Calculated properties

| crystal | space group | system | method | remark | result |
|---|---|---|---|---|---|
| Cu$_7$In$_6$(10-11) surface | R-3m, no. 166 | 8.9 Å thick | AM05 | - | average DOS within approximately ±0.2 eV of the Fermi level 0.298 states/eV per atom |
| La$_2$CuSn$_6$(010) surface | Amm2, no. 38 | 4.5 Å thick | DFT (r2SCAN) | doubtful | average DOS within approximately ±0.2 eV of the Fermi level 0.593 states/eV per atom |
| Fe$_4$Pd$_4$Ni(100) surface | I4/mmm, no. 139 | 8.0 Å thick | DFT (r2SCAN) | - | average DOS within approximately ±0.2 eV of the Fermi level 0.791 states/eV per atom; electron spin polarization in an energy window around E$_F$ -68.91 %; largest single-site spin moment (m$_{max}$) 3.131 μ_B |
| CdSn$_4$Te$_5$(100) surface | I4/m, no. 87 | 4.9 Å thick | MS1 | - | average DOS within approximately ±0.2 eV of the Fermi level 0.324 states/eV per atom |
| Co4Ni | Immm | (001) surface, 6.1 Å film | hybrid DFT (HSE06) | - | average DOS within approximately ±0.2 eV of the Fermi level 0.323 states/eV per atom; electron spin polarization in an energy window around E$_F$ -36.58 %; largest single-site spin moment (m$_{max}$) 2.098 μ_B |
| NiSeS | R-3m | sheet, 2 layers | rVV10 | - | average DOS within approximately ±0.2 eV of the Fermi level 0.511 states/eV per atom |
| V$_5$Cu | Cmmm, no. 65 | - | DFT (r2SCAN) | - | average DOS within approximately ±0.2 eV of the Fermi level 1.122 states/eV per atom |
| Fe$_4$Pt$_3$Ni(110) surface | P4/mmm, no. 123 | 3.8 Å thick | HSEsol | doubtful: the cells may be in different spin or electronic states, so their differences needn't come from the stated change | average DOS within approximately ±0.2 eV of the Fermi level 0.337 states/eV per atom; electron spin polarization in an energy window around E$_F$ -17.15 %; largest single-site spin moment (m$_{max}$) 3.565 μ_B |
| Pu(110) surface | Fddd, no. 70 | 10.3 Å thick | DFT-PBEsol | - | average DOS within approximately ±0.2 eV of the Fermi level 2.447 states/eV per atom |
| LaRuAsO(100) surface | P4/nmm, no. 129 | 6.1 Å thick | hybrid DFT (HSE06) | - | average DOS within approximately ±0.2 eV of the Fermi level 0.214 states/eV per atom |
| Au$_5$Ag$_4$Ge(101) surface | P4/mmm, no. 123 | 11.4 Å thick | DFT (r2SCAN) | - | average DOS within approximately ±0.2 eV of the Fermi level 0.311 states/eV per atom |
| SrInP | P4/nmm, no. 129 | - | TM | - | average DOS within approximately ±0.2 eV of the Fermi level 0.239 states/eV per atom |